Calculated properties

At the GGA-PBEsol level, Sr<sub>2</sub>Ir<sub>2</sub>AlSi in P4mm (-3% (001) biaxial strain) shows a density of states within about 0.2 eV of the Fermi level of 0.635 states/eV per atom, an energy relative to the unstrained cell of 24.59 meV/atom and a mean in-plane stress, positive in tension of -5.462 GPa. At the GGA-PBEsol level, NbPt in Pmma shows a density of states within about 0.2 eV of the Fermi level of 0.838 states/eV per atom and a mean Fermi velocity of 4.096 10⁵ m/s. According to HSE, LuCoBN in P4/nmm has a density of states within about 0.2 eV of the Fermi level of 0.103 states/eV per atom, a shear modulus (Hill average) of 126.3 GPa, a Young's modulus (Hill average) of 318.4 GPa, an elastic constant C11 of 351.9 GPa, an elastic constant C12 of 147.5 GPa and an elastic constant C13 of 151.6 GPa. At the r²SCAN level, BeCdSn<sub>2</sub>Bi<sub>4</sub> in I-4 shows a density of states within about 0.2 eV of the Fermi level of 0.070 states/eV per atom. According to LDA, WO<sub>2</sub> in Fm-3m has a density of states within about 0.2 eV of the Fermi level of 1.425 states/eV per atom and a mean Fermi velocity of 2.088 10⁵ m/s. At the HSE level, Y3PSe2 in P-3m1 (on the lattice of Y3PS2) shows a density of states within about 0.2 eV of the Fermi level of 0.297 states/eV per atom. At the r²SCAN level, Mg<sub>2</sub>CoAg in P4/mmm (in the Mg<sub>2</sub>PtAg lattice) shows a density of states within about 0.2 eV of the Fermi level of 0.282 states/eV per atom, a spin polarisation near the Fermi level of 7.46 % and a largest spin moment on one atom of 1.800 μB. At the HSE12s+SOC level, Pd<sub>2</sub>NiIn<sub>4</sub> in R-3m shows a density of states within about 0.2 eV of the Fermi level of 0.341 states/eV per atom. According to TASK, TaCo2B2 in I4/mmm (-2.25% biaxial strain in the (110) plane, other dimensions held) has a density of states within about 0.2 eV of the Fermi level of 0.435 states/eV per atom. At the rev-vdW-DF2 level, HfZrCTe in P6<sub>3</sub>mc shows a density of states within about 0.2 eV of the Fermi level of 0.235 states/eV per atom. At the HSE level, MgYScCo2 in I-4m2 shows a density of states within about 0.2 eV of the Fermi level of 0.390 states/eV per atom. At the LDA level, PtPdAgSi in P4mm shows a density of states within about 0.2 eV of the Fermi level of 0.282 states/eV per atom and a mean Fermi velocity of 7.202 10⁵ m/s. At the r2SCAN+rVV10 level, L12 TiCo<sub>3</sub> (-1.2% (111) biaxial strain) (remark: doubtful) shows a density of states within about 0.2 eV of the Fermi level of 0.826 states/eV per atom, a mean Fermi velocity of 2.833 10⁵ m/s, a spin polarisation near the Fermi level of -91.76 % and a largest spin moment on one atom of 1.250 μB. At the AM05 level, MoIrZn in P4mm shows a density of states within about 0.2 eV of the Fermi level of 0.404 states/eV per atom. According to MS0, Ti<sub>4</sub>MoCo<sub>3</sub> in P4/mmm has a density of states within about 0.2 eV of the Fermi level of 0.948 states/eV per atom. According to HSE, NiAs-type ScTe in P63/mmc has a density of states within about 0.2 eV of the Fermi level of 0.514 states/eV per atom. According to PBEsol+SOC, Ti<sub>2</sub>PdRhZn<sub>2</sub>In<sub>2</sub> in P-4m2 has a density of states within about 0.2 eV of the Fermi level of 0.330 states/eV per atom. According to rMS-RPBEl, Ga<sub>4</sub>AlN<sub>2</sub>As<sub>3</sub> in R3m ((0001) plane strained biaxially by +1%, remaining dimensions unchanged) has a density of states within about 0.2 eV of the Fermi level of 0.100 states/eV per atom. At the GGA-PBEsol level, MoNi<sub>3</sub>Zn<sub>2</sub> in P4/mmm shows a density of states within about 0.2 eV of the Fermi level of 0.604 states/eV per atom, a shear modulus (Hill average) of 87.89 GPa, a Young's modulus (Hill average) of 229.4 GPa, an elastic constant C11 of 327.9 GPa, an elastic constant C12 of 112.1 GPa and an elastic constant C13 of 164.2 GPa. At the vdW-DF3-opt2 level, BaPdCdGa in R3m shows a density of states within about 0.2 eV of the Fermi level of 0.647 states/eV per atom and a mean Fermi velocity of 4.565 10⁵ m/s. According to LDA (VWN), Au<sub>4</sub>AgIn in C2/m has a density of states within about 0.2 eV of the Fermi level of 0.320 states/eV per atom. At the r2SCAN+SOC level, Hf<sub>5</sub>In in P4/mmm shows a density of states within about 0.2 eV of the Fermi level of 1.030 states/eV per atom. At the r2SCAN+SOC level, ScAlGe in P-62m shows a density of states within about 0.2 eV of the Fermi level of 0.391 states/eV per atom. At the LAK level, Ta<sub>4</sub>Mo in R-3m shows a density of states within about 0.2 eV of the Fermi level of 1.010 states/eV per atom. At the r2SCAN-L level, TiPd<sub>2</sub>In in Fm-3m shows a density of states within about 0.2 eV of the Fermi level of 0.860 states/eV per atom and a mean Fermi velocity of 3.132 10⁵ m/s. At the PBEsol+SOC level, Sc<sub>3</sub>TiN<sub>4</sub> in Cmmm shows a density of states within about 0.2 eV of the Fermi level of 0.181 states/eV per atom. At the LDA level, NiSe in R-3m (in the NiTe lattice) shows a density of states within about 0.2 eV of the Fermi level of 0.861 states/eV per atom and a mean Fermi velocity of 3.484 10⁵ m/s. At the AM05 level, MoPd<sub>4</sub> in R-3m shows a density of states within about 0.2 eV of the Fermi level of 1.331 states/eV per atom. According to LDA, Pt<sub>4</sub>ZnCuAl<sub>2</sub> in Cmmm has a density of states within about 0.2 eV of the Fermi level of 0.211 states/eV per atom. At the GGA-PBEsol level, Ba2Mg in I4/mmm shows a density of states within about 0.2 eV of the Fermi level of 1.250 states/eV per atom, a mean Fermi velocity of 3.302 10⁵ m/s, a shear modulus (Hill average) of 8.66 GPa, a Young's modulus (Hill average) of 21.10 GPa, an elastic constant C11 of 23.09 GPa and an elastic constant C12 of 8.29 GPa. According to r²SCAN, Pb<sub>7</sub>Si in R3m has a density of states within about 0.2 eV of the Fermi level of 0.258 states/eV per atom. According to WC, TiCrRu5Ir in Amm2 (pressurized to 16 GPa) has a density of states within about 0.2 eV of the Fermi level of 0.982 states/eV per atom.